According to G0W0 from r2SCAN, BaZn2Si2O7 (space group Cmcm) has a calculated electronic energy gap Eg in the G0W0 approximation of 6.44 eV.
At the r2SCAN+rVV10 level, LaSeS5 (space group P1) shows a single-particle level of the hole polaron measured from the VBM of 0.61 eV and a self-trapping energy of the hole polaron of 0.17 eV.
According to r2SCAN+rVV10, TmAgTe2 (space group P-3m1) (remark: 4f moments left out) has a magnetic moment of 0.00 Bohr magnetons per atom.
At the r²SCAN level, the (10-14) facet of Cu6Pt (space group R-3m) shows a surface energy σ of 1.73 J/m².
At the r²SCAN level, Pt15FeSe16 (space group Fmm2) shows a ΔEf of -0.36 eV per atom.
At the derived from a search for surface states (r2SCAN) level, Ruddlesden–Popper Sn2Ba3O7 shows a surface-to-bulk band gap ratio (semilocal DFT) of 96 %.
According to r2SCAN+rVV10, MnV2O5 (space group Cmcm) has a crystallographic density Dx of 4.40 g/cm³, an energy above the lowest-energy combination of other phases of 31 meV atom⁻¹ and a cohesive energy of 5.97 eV per atom.
At the r²SCAN level, Pt3P2S8 (space group P-3m1) shows a crystallographic density Dx of 4.57 g/cm³, an energy above the lowest-energy combination of other phases of 24 meV atom⁻¹ and a cohesive energy of 4.04 eV per atom.
At the RPBE level, the (010) facet of Ba4Si2O (space group P21/m) shows a ΔE_ads of undissociated N2 at the RPBE level of -0.51 eV.
According to GGA-PBEsol, O3-MoLiO2 has a magnetic moment of 0.00 Bohr magnetons per atom.
According to r2SCAN+rVV10, ordered MgSn0.5Si0.5As2 (space group I-4) has a ΔEf of -0.40 eV per atom.
At the the study of a defect (r2SCAN+rVV10, along one configuration coordinate) level, Ni on Ag's site in Ag2HgSiTe4 (space group I-42m) shows a defect emission linewidth (FWHM) at room temperature of 0.19 eV and a defect electron-phonon coupling strength (Huang-Rhys S) of 6.4.